DFT results

When Ni3BeSi4 (R-3m) is calculated with DFT (r2SCAN), the ΔE_f is -0.43 eV per atom. When Zn₂Sn₂As₃P (Fmm2) is calculated with r2SCAN+rVV10, the ΔE_f is -0.25 eV per atom. When NiGaTe2 (Pc) is calculated with r2SCAN+rVV10, the ΔE_f is -0.26 eV per atom. We ran DFT (r2SCAN) on Ni₂Pd₃ (P4/nmm) and found that its ΔE_f is -0.01 eV per atom. We ran DFT (r2SCAN) on Mo₂Mn₃Si (P6₃/mmc) and found that its ΔE_f is -0.15 eV per atom. We ran DFT (r2SCAN) on CoSn (R3̄m) and found that its ΔE_f is 0.18 eV per atom. Experimentally, CoSn (P6/mmm) has a formation enthalpy of -7 kcal/mol (298 K). We ran r2SCAN+rVV10 on In2WN2 (Pmm2) and found that its ΔE_f is -0.30 eV per atom. We ran DFT (r2SCAN) on Ba4CaGe (P4/mmm) and found that its ΔE_f is -0.35 eV per atom. We ran DFT (r2SCAN) on BaSnRuO5 (R-3m) and found that its ΔE_f is -1.93 eV per atom. When Lu2O3 (R-3c) is calculated with DFT (r2SCAN), the ΔE_f is -3.82 eV per atom. Measurements on Lu2O3 (cubic, Ia-3) find a formation enthalpy of -1878.2 kJ/mol, or -3.8932 eV/atom (298 K). We ran r2SCAN+rVV10 on MgIn2Te4 (I-4) and found that its ΔE_f is -0.61 eV per atom. When GaNbO₃ (Pca2₁) is calculated with DFT (r2SCAN), the ΔE_f is -2.35 eV per atom. We ran DFT (r2SCAN) on Ta₂O₂N (P1) (non-spin-polarized) and found that its ΔE_f is -2.23 eV per atom. When SrGaSn₅ (Cmc2₁) is calculated with DFT (r2SCAN), the ΔE_f is -0.19 eV per atom. When SnGe (R-3m) is calculated with DFT (r2SCAN), the ΔE_f is 0.03 eV per atom. When ScAgC (P2₁/m) is calculated with DFT (r2SCAN), the ΔE_f is -0.37 eV per atom.